Calculations on orthorhombic LaMnSi₂ in Cmcm with SevenNet-0 (machine-learned potential) (remark: without LO-TO splitting) yield a maximum zone-center phonon frequency (no LO-TO splitting) of 347 cm^-1.

Calculations on orthorhombic O₈PbSiSn₂ in Cmmm with DFT (r2SCAN) (remark: without LO-TO splitting) yield a maximum zone-center phonon frequency (no LO-TO splitting) of 786 cm^-1.

Calculations on tetragonal AuNiTi₂ in P4mm ((100) in-plane biaxial strain of -1.2%) with MACE-MPA-0 (machine-learned potential) (remark: without LO-TO splitting) yield a maximum zone-center phonon frequency (no LO-TO splitting) of 289 cm^-1.

With hybrid DFT (HSE06), we obtain for orthorhombic ordered CdS₀.₅Te₀.₅ in Pmn2₁ (2 GPa) (remark: without LO-TO splitting) a maximum zone-center phonon frequency (no LO-TO splitting) of 282 cm^-1.

With DFT (PBEsol), we obtain for cubic CuGaIr₂ in Fm-3m (constrained to the Ir₂CuAl lattice) (remark: without LO-TO splitting) a maximum zone-center phonon frequency (no LO-TO splitting) of 235 cm^-1.

With DFT (r2SCAN), we obtain for trigonal AcHgIO₆ in P312 ((10-10) in-plane biaxial strain of +3%) (remark: without LO-TO splitting) a maximum zone-center phonon frequency (no LO-TO splitting) of 694 cm^-1.

Calculations on Pd3In in Pm-3m (+1.5% biaxial strain in the (111) plane) with DFT (LDA) (remark: without LO-TO splitting) yield a maximum zone-center phonon frequency (no LO-TO splitting) of 208 cm^-1.

Calculations on YPd2Sn in Fm-3m (at 2.5 GPa) with HSEsol (remark: without LO-TO splitting) yield a maximum zone-center phonon frequency (no LO-TO splitting) of 184 cm^-1.

With DFT (PBEsol), we obtain for rhombohedral CGa₂O in R-3m (constrained to the Al₂CO lattice) (remark: without LO-TO splitting) a maximum zone-center phonon frequency (no LO-TO splitting) of 730 cm^-1.

With DFT (r2SCAN), we obtain for monoclinic As₃CdGeIn₂Sb in Cm (+0.75% uniaxial strain parallel to [010]) (remark: doubtful: differences from other cells or methods may come from unequal k-meshes, smearings or other settings; without LO-TO splitting) a maximum zone-center phonon frequency (no LO-TO splitting) of 249 cm^-1.

Calculations on rhombohedral Al₄Cu in R-3m with hybrid DFT (HSE06) (remark: without LO-TO splitting) yield a maximum zone-center phonon frequency (no LO-TO splitting) of 314 cm^-1.

Calculations on TiIr4Pt in F-43m with SevenNet-l3i5 (machine-learned potential) (remark: without LO-TO splitting) yield a maximum zone-center phonon frequency (no LO-TO splitting) of 225 cm^-1.

Calculations on orthorhombic Hf₄ScTi in Amm2 ((100) in-plane biaxial strain of -1.2%) with PET-OMat-S (machine-learned potential) (remark: without LO-TO splitting) yield a maximum zone-center phonon frequency (no LO-TO splitting) of 219 cm^-1.

With PET-OMat-S (machine-learned potential), we obtain for hexagonal B₃Ir₂ in P6₃/mmc (remark: without LO-TO splitting) a maximum zone-center phonon frequency (no LO-TO splitting) of 638 cm^-1.

With DFT (PBEsol), we obtain for tetragonal Cl₄Fr₂Sn in I4/mmm (remark: without LO-TO splitting) a maximum zone-center phonon frequency (no LO-TO splitting) of 190 cm^-1.

Calculations on rhombohedral InNZr₂ in R-3m with MACE-MPA-0 (machine-learned potential) (remark: without LO-TO splitting) yield a maximum zone-center phonon frequency (no LO-TO splitting) of 425 cm^-1.

Calculations on hexagonal lead monoxide in P6₃/mmc with PET-OMat-S (machine-learned potential) (remark: without LO-TO splitting) yield a maximum zone-center phonon frequency (no LO-TO splitting) of 375 cm^-1.

Calculations on trigonal Al₃As₆Ga₂Sb in P3m1 with DFT (r2SCAN) (remark: without LO-TO splitting) yield a maximum zone-center phonon frequency (no LO-TO splitting) of 360 cm^-1.

Calculations on tetragonal CoFe₂Pt₅ in I4/mmm with DFT (PBEsol) (remark: without LO-TO splitting) yield a maximum zone-center phonon frequency (no LO-TO splitting) of 237 cm^-1.

Calculations on monoclinic AlO₄W in C2/m with DFT (PBEsol) (remark: without LO-TO splitting) yield a maximum zone-center phonon frequency (no LO-TO splitting) of 874 cm^-1.

With PBEsol0, we obtain for RbCrS2 in R3m (+2% biaxial strain in the (10-10) plane, other dimensions held) (remark: without LO-TO splitting) a maximum zone-center phonon frequency (no LO-TO splitting) of 346 cm^-1.

Calculations on Zn3TeS2 in I212121 (+2% biaxial strain in the (001) plane) with DFT (PBEsol) (remark: without LO-TO splitting) yield a maximum zone-center phonon frequency (no LO-TO splitting) of 311 cm^-1.

With SevenNet-0 (machine-learned potential), we obtain for orthorhombic Co₅Hf in Cmmm (remark: without LO-TO splitting) a maximum zone-center phonon frequency (no LO-TO splitting) of 226 cm^-1.

With DFT (PBEsol), we obtain for tetragonal F₄La₂SrTe₂ in I4/mmm (remark: without LO-TO splitting) a maximum zone-center phonon frequency (no LO-TO splitting) of 356 cm^-1.